Calculations on a Si atom (in H8NSi3; bonded to 3 H and N, and to Cu of the surface) of reacted trisilylamine (split into H8NSi3 (on Cu and O) and H (on Cu)) on bare (111) face of Cu$_{2}$O (θ = 0.81 nm⁻²) with r2SCAN ΔSCF on r2SCAN+rVV10 geometries (remark: not checked against measurements; another termination may be more stable; the surface is metastable, as it has a lower form; other products may be lower) yield a ΔBE(Si 2p3/2) vs. Si bonded to 3 H and N in SiH$_{3}$(NSi$_{2}$H$_{6}$)(g) of -0.50 eV, an initial-state Si 2p3/2 CLS vs. Si bonded to 3 H and N in gas-phase SiH$_{3}$(NSi$_{2}$H$_{6}$) of 1.50 eV and a final-state effect on the silicon 2p3/2 binding-energy shift relative to silicon bonded to 3 H and N in gas-phase SiH$_{3}$(NSi$_{2}$H$_{6}$) of -2.00 eV.
With PBEsol ΔSCF on r2SCAN+rVV10 geometries, we obtain for a Si atom (in a molecule with no bond to the surface; bonded to N and 3 C) of intact adsorbed SiMe3(NEt2) on Ru(0001) with one fcc-bound H atom per top-layer Ru atom (θ = 0.99 nm⁻²) (remark: not checked against measurements; at best metastable, as a reacted form is lower; the hole is probably overscreened in this small cell) a core-level Si 2p3/2 binding-energy shift (relative to Si bonded to N and 3 C in gaseous SiMe3(NEt2), after adding the adsorbate-free surface's work function) of -0.62 eV.
With r2SCAN ΔSCF on r2SCAN+rVV10 geometries, we obtain for a Si atom (in SiH2; bonded to 2 H, and to C and Si of the surface) of reacted SiH2 (turned into CH5Si (with CH3 from the slab, on Si)) on α-cristobalite SiO$_{2}$ (101) with a trimethylsiloxy grafting density of 2.4 nm⁻² and a surface OH density of 2.4 nm⁻² (θ = 0.61 nm⁻²) (remark: not checked against measurements; one of several forms of this termination; other products may be lower) a Si 2p3/2 chemical shift referenced to the silicon atom bonded to 2 H in the free SiH$_{2}$ molecule of -3.52 eV, an initial-state term of ΔE$_{B}$(Si 2p3/2) relative to Si attached to 2 H in SiH$_{2}$ gas of -1.55 eV and an electronic relaxation part of the silicon 2p3/2 XPS shift, referenced to Si attached to 2 H in SiH$_{2}$ vapour of -1.97 eV.
With r2SCAN ΔSCF on r2SCAN+rVV10 geometries, we obtain for a Si atom (bonded to 2 H and 2 Cl) of intact adsorbed SiH2Cl2 on Al$_{2}$O$_{3}$ (amorphous, bare surface) (θ = 0.90 nm⁻²) (remark: not checked against measurements; one small patch, and a learned potential made the glass; at best metastable, as a reacted form is lower) a Si 2p3/2 XPS chemical shift vs. Si bonded to 2 H and 2 Cl in SiH$_{2}$Cl$_{2}$ vapor of -0.05 eV, an initial-state term of the Si 2p3/2 BE shift against Si with bonds to 2 H and 2 Cl in SiH$_{2}$Cl$_{2}$ vapour of 0.88 eV and a final-state contribution to the Si 2p3/2 core-level shift relative to Si bonded to 2 H and 2 Cl in gas-phase SiH$_{2}$Cl$_{2}$ of -0.93 eV.
With PBEsol ΔSCF on r2SCAN+rVV10 geometries, we obtain for a Si atom (bonded to 3 H and N; one of 2 alike) of intact adsorbed trisilylamine on hydroxylated anatase TiO$_{2}$(001) surface (4.7 terminal OH/nm²) (θ = 0.78 nm⁻²) (remark: not checked against measurements; the real surface's full reconstruction is left out) a ΔBE(Si 2p3/2) vs. Si bonded to 3 H and N in SiH$_{3}$(NSi$_{2}$H$_{6}$)(g) of -0.76 eV.
Calculations on a Si atom (bonded to 3 Cl and Si) of intact adsorbed Si2Cl6 on bare monoclinic ZrO2(-111) (coverage 0.75 per nm²) with r2SCAN ΔSCF on r2SCAN+rVV10 geometries (remark: not checked against measurements; at best metastable, as a reacted form is lower) yield a Si 2p3/2 CLS vs. the Si site with 3 Cl and one Si as bonded neighbors in gas-phase Si$_{2}$Cl$_{6}$ of -1.68 eV, an initial-state contribution to the Si 2p3/2 core-level shift relative to Si bonded to 3 Cl and Si in gas-phase Si$_{2}$Cl$_{6}$ of -0.56 eV and a final-state contribution to the Si 2p3/2 core-level shift relative to Si bonded to 3 Cl and Si in gas-phase Si$_{2}$Cl$_{6}$ of -1.12 eV.
Calculations on a Si atom (bonded to 4 Br, and to 2 O of the surface) of intact adsorbed SiBr4 on hydroxylated m-HfO$_{2}$($\bar{1}$11) with terminal and bridging OH coverages of 2.3 and 2.3 nm⁻² (θ = 0.76 nm⁻²) with PBEsol ΔSCF on r2SCAN+rVV10 geometries (remark: not checked against measurements; partly dissociated, with a bond stretched by over 18%; at best metastable, as a reacted form is lower) yield a Si 2p3/2 chemical shift referenced to the silicon atom bonded to 4 Br in the free SiBr$_{4}$ molecule of -1.86 eV.
With PBEsol ΔSCF on r2SCAN+rVV10 geometries, we obtain for a Si atom (in H8NSi3; bonded to 2 H and N, and to Cl of the surface) of reacted trisilylamine (split into ClH8NSi3 (with Cl from the slab, with no bond to the surface) and H (on Ge)) on Si$_{0.5}$Ge$_{0.5}$(100)(2×1) surface with one chlorine atom bonded to each end of every dimer (θ = 0.82 nm⁻²) (remark: not checked against measurements; one random arrangement of the alloy; other products may be lower) a ΔBE(Si 2p3/2) vs. Si bonded to 3 H and N in SiH$_{3}$(NSi$_{2}$H$_{6}$)(g) of -0.07 eV.
With r2SCAN ΔSCF on r2SCAN+rVV10 geometries, we obtain for a Si atom (in SiH3; bonded to 3 H, and to 2 Ti of the surface) of the adsorbed product of the step SiH3(NiPr2) → SiH3* + NiPr2* on bare (100) face of TiN (θ = 0.86 nm⁻²) (remark: not checked against measurements; the product may have lower forms) a vacuum-referenced Si 2p3/2 BE shift (adsorbate-free substrate's work function added) from the gas-phase SiH$_{3}$(NiPr$_{2}$) value for Si with bonds to 3 H and N of -3.85 eV, an initial-state part of the Si 2p3/2 shift (relative to Si bonded to 3 H and N in gaseous SiH3(NiPr2), after adding the adsorbate-free surface's work function) of -1.18 eV and a final-state (screening) part of the Si 2p3/2 shift (relative to Si bonded to 3 H and N in gaseous SiH3(NiPr2), after adding the adsorbate-free surface's work function) of -2.67 eV.